First-principles data

At the PBEsol level, a (101) film of FePt4Pd (approximately 11 Å thick, with Au on the outermost Pt sites) shows a work function of 5.21 eV.